First-principles data

N12 run on monoclinic Ba3 Hg1 P4 Zn1 (Cm) finished: ΔHf = -0.7 eV/atom
rVV10 run on monoclinic ordered GeS0.5Se1.5 (Cm), substitutional arsenic impurity at the selenium site (site 3 of 3), 16.7% As substitution finished: net spin magnetization integrated over the cell = 1 μB, largest local spin magnetic moment μ_spin = 0.391 μB
SOGGA run on tetragonal Al4 Eu1 Rh1 Si2 (P4/mmm), substitutional iridium impurity at the rhodium site, on 1 of 4 sublattice sites finished: N(E) within ~0.4 eV of EF = 0.592 states/eV per atom, spin polarization around the Fermi energy = 56.56 %, net spin magnetization integrated over the cell = 27.26 μB, largest local spin magnetic moment μ_spin = 6.490 μB
GW (G₀W₀@r²SCAN) run on monoclinic Al1 B1 Li2 Se4 (C2) finished: calculated electronic band gap = 3.9 eV
HSE12 run on monoclinic Mn1 Pt1 Se4 (C2/m), substitutional vanadium impurity at the manganese site, on 1 of 6 sublattice sites (remark: not the ground state; doubtful: the moment doesn't fit the electron count, so bands are partly filled on this k-mesh) finished: calculated E_gap (HOMO-LUMO) = 0.000 eV, net spin magnetization integrated over the cell = 16.75 μB, largest local spin magnetic moment μ_spin = 3.907 μB
vdW-DF2 run on hexagonal Au2 Nb1 (P6/mmm) finished: N(E) within ~0.4 eV of EF = 0.400 states/eV per atom
rev-vdW-DF2 run on monoclinic Nb3 Se1 Te7 W1 (Cm), substitutional antimony impurity at the selenium site, on 1 of 4 sublattice sites (remark: doubtful: the cells may differ in a second way, such as a distortion that only some of them made, so their differences needn't come from the stated change) finished: N(E) within ~0.4 eV of EF = 0.674 states/eV per atom
DFT-PBEsol run on monoclinic Nb6 Ti2 Zr1 (C2/m), (110) surface plane, slab thickness = 8.3 Å finished: N(E) within ~0.2 eV of EF = 1.246 states/eV per atom
optB88-vdW run on 1T'-TaTe2, substitutional lanthanum impurity at the tantalum site (site 2 of 2), 11.1% La substitution (remark: doubtful: the cells may differ in a second way, such as a distortion that only some of them made, so their differences needn't come from the stated change) finished: N(E) within ~0.4 eV of EF = 0.473 states/eV per atom
DFT-r2SCAN run on tetragonal Au2 Ni1 (I4/mmm), substitutional silver impurity at the gold site, on 1 of 18 sublattice sites finished: substitution energy E_sub = 0.1 eV
MS-PBEl run on orthorhombic Ag1 Au2 Cu1 In4 Te8 (Amm2) finished: volume per atom = 33 Å3/atom
DFT-PBEsol run on Sc2SeS (R3m) (remark: doubtful: the average over energy may be far from the value at the Fermi level itself, and can even change the other way) finished: N(E) within ~0.4 eV of EF = 0.325 states/eV per atom
HSE06+D3 run on GaSF (Pnnm), sheet, 4 layers finished: electron affinity χ = 4.7 eV
DFT-PBEsol run on cubic Fe1 Mn1 Sn1 Ta1 (F-43m), neutral manganese vacancy, pure-element reservoirs, 32-atom supercell (remark: doubtful: the cells may differ in a second way, such as a distortion that only some of them made, so their differences needn't come from the stated change) finished: defect formation enthalpy ΔHf = 0.3 eV
DFT-r2SCAN run on monoclinic Ag1 Cl3 K1 (C2/c), neutral silver self-interstitial, supercell size: 30 atoms finished: maximum change in position of a host atom = 0.473 Å
r²SCAN+SOC run on hexagonal Ir1 Rh2 Zn3 Zr3 (P-62m) finished: calculated electronic band gap = 0.0 eV